First-principles data

We ran WC on the Al2RhTa(110) surface in P4/mmm (16.5 Å slab) and found that its workfunction is 4.52 eV.